layered hexagonal AlN doped with 41.7 cat% Sc, held flat, σ = 0, single SQS configuration, Al28Sc20N48 by DFT-r2SCAN (remark: not checked against measurements) -> energy relative to the wurtzite phase 47.7 meV per formula unit
Mg+Zr co-substituted GaN in the zinc blende structure (cation site fractions: Mg 25%, Zr 25%), σ = 0, single SQS configuration, Ga24Mg12Zr12N48 by DFT-PBEsol (remark: not checked against measurements) -> energy relative to the wurtzite phase 60.4 meV per formula unit
B1-phase GaN with Ca occupying 8.33% and Ge occupying 8.33% of cation sites, σ = 0, single SQS configuration, Ga40Ca4Ge4N48 by DFT (LDA) (remark: the same calculation in r2SCAN+rVV10 missed its lab check) -> energy relative to the wurtzite phase 670.9 meV per formula unit
zinc-blende-type Al0.67Sc0.33N alloyed with Gd at a cation fraction of 4.17%, σ = 0, single SQS configuration, Al30Sc16Gd2N48 by DFT-r2SCAN (remark: not checked against measurements) -> energy relative to the wurtzite phase 120.2 meV per formula unit
vacancy-compensated Zr-doped Al0.75Sc0.25N in the layered hexagonal phase, kept flat, with 6.25% Zr and 2.08% vacancies per cation site, σ = 0, single SQS configuration, Al32Sc12Zr3N48 by r²SCAN+rVV10 (remark: not checked against measurements) -> energy relative to the wurtzite phase 85.1 meV per formula unit
rock salt Al0.67Sc0.33N with Lu on 12.5% of the cation sites, stress-free, one quasi-random Al26Sc16Lu6N48 cell by DFT-PBEsol (remark: the same calculation in r2SCAN+rVV10 missed its lab check) -> energy relative to the wurtzite phase 29.3 meV per formula unit
layered hexagonal GaN doped with 8.33 cat% B, held flat, σ = 0, single SQS configuration, Ga44B4N48 by r²SCAN+rVV10 (remark: not checked against measurements) -> energy relative to the wurtzite phase 437.3 meV per formula unit
rock-salt phase of Al0.75Sc0.25N containing 8.33 at.% Zn (cation basis) and 8.33 at.% O (anion basis), σ = 0, single SQS configuration, Al32Sc12Zn4N44O4 by r²SCAN+rVV10 (remark: this method missed its lab check) -> energy relative to the wurtzite phase 178.9 meV per formula unit
zinc-blende-type AlN alloyed with Sc at a cation fraction of 25%, σ = 0, single SQS configuration, Al36Sc12N48 by HSE06 on r²SCAN+rVV10 geometries (remark: not checked against measurements) -> energy relative to the wurtzite phase 114.6 meV per formula unit
B1-phase AlN with Zn occupying 4.17% and Si occupying 4.17% of cation sites, σ = 0, single SQS configuration, Al44Zn2Si2N48 by DFT-r2SCAN (remark: the same calculation in r2SCAN+rVV10 missed its lab check) -> energy relative to the wurtzite phase 403.5 meV per formula unit
rock-salt phase of Al0.67Sc0.33N containing 2.08 at.% Mg (cation basis) and 2.08 at.% O (anion basis), σ = 0, single SQS configuration, Al31Sc16MgN47O by DFT-PBEsol (remark: the same calculation in r2SCAN+rVV10 missed its lab check) -> energy relative to the wurtzite phase 22.2 meV per formula unit
rock salt AlN with Yb on 25% of the cation sites, stress-free, one quasi-random Al36Yb12N48 cell by DFT-PBEsol (remark: the same calculation in r2SCAN+rVV10 missed its lab check) -> energy relative to the wurtzite phase 221.8 meV per formula unit
rock salt AlN with Dy on 8.33% of the cation sites, stress-free, one quasi-random Al44Dy4N48 cell by HSE06 on r²SCAN+rVV10 geometries (remark: the same calculation in r2SCAN+rVV10 missed its lab check) -> energy relative to the wurtzite phase 349.7 meV per formula unit
In-substituted AlN in the rocksalt structure (In cation-site fraction 33.3%), σ = 0, single SQS configuration, Al32In16N48 by DFT-r2SCAN (remark: the same calculation in r2SCAN+rVV10 missed its lab check) -> energy relative to the wurtzite phase 576.3 meV per formula unit
vacancy-compensated Mg-substituted B1-GaN (dopant cation fraction 12.5%, 4.17% of N sites empty), σ = 0, single SQS configuration, Ga42Mg6N46 by DFT-r2SCAN (remark: the same calculation in r2SCAN+rVV10 missed its lab check) -> energy relative to the wurtzite phase 649.4 meV per formula unit
zinc-blende-type AlN alloyed with Lu at a cation fraction of 41.7%, σ = 0, single SQS configuration, Al28Lu20N48 by HSE06 on r²SCAN+rVV10 geometries (remark: not checked against measurements) -> energy relative to the wurtzite phase 107.8 meV per formula unit
zinc blende ZnO with Ca on 50% of the cation sites, stress-free, one quasi-random Zn24Ca24O48 cell by DFT (LDA) (remark: not checked against measurements) -> energy relative to the wurtzite phase 74.3 meV per formula unit
zinc blende GaN with Sc on 33.3% of the cation sites, stress-free, one quasi-random Ga32Sc16N48 cell by DFT-PBEsol (remark: not checked against measurements) -> energy relative to the wurtzite phase 33.7 meV per formula unit
zinc-blende-type GaN alloyed with Sc at a cation fraction of 50%, σ = 0, single SQS configuration, Ga24Sc24N48 by DFT (LDA) (remark: not checked against measurements) -> energy relative to the wurtzite phase 30.3 meV per formula unit
cation-deficient rocksalt AlN with 18.8% Hf and 6.25% compensating vacancies on the cation sublattice, σ = 0, single SQS configuration, Al36Hf9N48 by r²SCAN+rVV10 (remark: this method missed its lab check) -> energy relative to the wurtzite phase 150.3 meV per formula unit
rock salt ZnO, at the equilibrium lattice parameters by DFT-PBEsol (remark: the same calculation in r2SCAN+rVV10 missed its lab check) -> energy relative to the wurtzite phase 224.2 meV per formula unit
rock-salt phase of AlN containing 4.17 at.% Ti (cation basis) and 4.17 at.% C (anion basis), σ = 0, single SQS configuration, Al46Ti2C2N46 by DFT (LDA) (remark: the same calculation in r2SCAN+rVV10 missed its lab check) -> energy relative to the wurtzite phase 173.2 meV per formula unit
GaN constrained to the flat-layered hexagonal structure and containing 18.8% Zn on a cation basis plus compensating V_N on 6.25% of the N sublattice, σ = 0, single SQS configuration, Ga39Zn9N45 by DFT (LDA) (remark: not checked against measurements) -> energy relative to the wurtzite phase 351.8 meV per formula unit
layered hexagonal phase of GaN containing calcium at 16.7% and titanium at 16.7% of the cation sites, constrained to stay flat, σ = 0, single SQS configuration, Ga32Ca8Ti8N48 by DFT-PBEsol (remark: not checked against measurements) -> energy relative to the wurtzite phase 246.1 meV per formula unit